Calculated properties

HfZrGeSiO8 [I-4] / GGA-PBEsol / formation energy from the elements -2.91 eV per atom
hexagonal ordered Mg0.5Zn0.5O [P-6m2] / HSE06@PBE / computed band gap 2.89 eV; vs lab value: Mg0.5Zn0.5O (alloy): band gap = 4.5 eV (film)
trigonal BiSn2Cu3 [P-3m1] / PET-OMat-S (machine-learned potential) / elastic stiffness c44 33.01 GPa / VRH Poisson's ratio 0.333
γ-LiBO2, Zn substituting for B, 25% Zn / r²SCAN / net magnetic moment of the simulation cell (spin only) 1 μB / max. atomic spin moment ms 0.111 μB
tetragonal Zn4RbAs3 [P4/mmm], neutral Rb vacancy (V_Rb), 32-site supercell, all Δμ = 0 relative to the elemental phases / GGA-PBEsol / ΔEf 2.00 eV
monoclinic TiGeSi(001) surface [C2/c], t_film = 10.9 Å / GGA-PBEsol / WF 4.03 eV
FeB-type hafnium monosilicide(001) surface [Pnma], t_film = 10.4 Å / GGA-PBE / near-Fermi-level density of states (DOS, window half-width ≈ 0.2 eV) 0.626 states/eV per atom
orthorhombic iron diantimonide (FeSb2) [Pnnm] / GGA-PBE (remark: doubtful) / near-Fermi-level density of states (DOS, window half-width ≈ 0.2 eV) 0.447 states/eV per atom
MnNi3Ti2O8 [R-3m] / SevenNet-0 (machine-learned potential) / polycrystalline shear wave velocity 3.295 km/s / θD from the mean sound velocity 495.7 K
tetragonal NbTi3N4(100) surface [I4/mmm], t_film = 4.3 Å / PET-OMat-S (machine-learned potential) / surface energy 1.06 J m⁻²
Ag2In3 [P-3m1], (10-10) surface, 12.4 Å film / GGA-PBE / near-Fermi-level density of states (DOS, window half-width ≈ 0.2 eV) 0.482 states/eV per atom
triclinic Zn4CdMgO6 [P1], neutral interstitial F (F_i), periodic cell with 24 atoms / GGA-PBE / maximum change in position of a host atom 0.213 Å
rhombohedral ordered In0.5Ga0.5O [R3m], two-dimensional structure, 4L / PBE+D3(BJ) / cleavage energy 0.49 J m⁻²
orthorhombic ordered NbAs0.5P0.5(100) surface [Imm2], t_film = 8.4 Å / GGA-PBE (remark: doubtful: it includes the strain energy of another functional's geometry) / surface energy 2.41 J m⁻²
delta-WN [P-6m2], (11-20) surface, 8.6 Å film / GGA-PBE / near-Fermi-level density of states (DOS, window half-width ≈ 0.2 eV) 0.539 states/eV per atom
WMo3S8 [Pm] / PBE+D3(BJ) / average distance from S to its 3 nearest neighbors 2.429 Å
orthorhombic NiLaSi2(001) surface [Cmcm], t_film = 4.1 Å / GGA-PBEsol / WF 3.71 eV
rhombohedral ordered In0.25Ga0.25Al0.5Sb(11-20) surface [R3m], t_film = 8.8 Å / GGA-PBEsol / surface energy 0.53 J m⁻²
monoclinic ordered GeSe1.5S0.5 [C2] / PET-OMat-S (machine-learned potential) / GH 10.51 GPa / modulus of elasticity (Hill average) 25.79 GPa / highest Γ-point phonon frequency of the simulation cell 346.4 cm⁻¹ / enthalpy of mixing ΔH_mix from the I-42d end members GeSe2 and GeS2 2.879 meV per atom
orthorhombic Ga3AsSb2(100) surface [Imm2], t_film = 8.4 Å / HSE / VBM depth below vacuum 5.05 eV
tetragonal SnSi2 [I4/mmm] / GGA-PBEsol / a-axis length 3.313 Å / unit-cell parameter c 10.22 Å / density 5.174 g cm⁻³ / average distance from each atom to its closest neighbor 2.687 Å / minimum atomic pair distance r_min 2.520 Å
monoclinic Zr2CN [C2/m] / r²SCAN / near-Fermi-level density of states (DOS, window half-width ≈ 0.4 eV) 0.264 states/eV per atom
rhombohedral ordered Cd0.5Hg0.5Te [R3m], Al at the Hg position (Al_Hg), 1 out of 7 / GGA-PBE / computed ε(lowest unoccupied) − ε(highest occupied) 0.000 eV
rhombohedral ordered AlAs0.5Sb0.5 [R3m], neutral interstitial O (O_i), periodic cell with 28 atoms / LDA / computed widest gap in the density of states around EF 0.575 eV / computed ε(lowest unoccupied) − ε(highest occupied) 0.000 eV
trigonal boron monoarsenide (BAs) [P3m1], two-dimensional structure, layer count 1 / LDA / E_vac − E_CBM 4.27 eV
monoclinic ordered Ga0.5Al1.5S3(010) surface [Cm], t_film = 3.6 Å / HSE06@PBE / VBM depth below vacuum 6.30 eV
cubic CoAl3 [Pm-3m] / LDA / formation energy from the elements -0.25 eV per atom; vs lab value: CoAl3 (phase not stated): formation enthalpy = -0.395 eV/atom (298 K)
monoclinic ordered Sn0.5Ge0.5Sb2Se4 [Cm], two-dimensional structure, layer count 1 / PBE+D3(BJ) / formation energy from the elements -0.23 eV per atom
rhombohedral ordered In0.2Ga0.4Al0.4As(11-20) surface [R3m], t_film = 6.2 Å / r²SCAN / computed band gap 0.63 eV
ReSnS2Te2 [Imm2] / rSCAN / near-Fermi-level density of states (DOS, window half-width ≈ 0.4 eV) 0.369 states/eV per atom
orthorhombic NbTiO4(010) surface [Cmmm], t_film = 10.1 Å / MACE-MPA-0 (machine-learned potential) / surface energy 0.54 J m⁻²
trigonal Al2Zn [P-3m1], Ga at the Al position (Ga_Al), -3% biaxial strain in the (0001) plane (cubic {111}), 25% Ga substitution / GGA-PBE / near-Fermi-level density of states (DOS, window half-width ≈ 0.4 eV) 0.358 states/eV per atom